Computed values

* 4H-CSi, substitutional Be impurity at the Si site paired with a substitutional vanadium impurity at the Si site, 4H polytype, charge 0, spin 1/2, on the hexagonal site of Si and the quasi-cubic site of Si, about C1 symmetry, nucleus: V with 4 C at 1.85 to 1.97 Å, part of the defect, 4.45 Å from the atom with the most spin: HSE06 (remark: transition-metal guests' couplings missed their lab check) isotropic ⁵¹V hyperfine coupling a -0.19 MHz, axial ⁵¹V hyperfine coupling b (A∥ = a + 2b) 1.70 MHz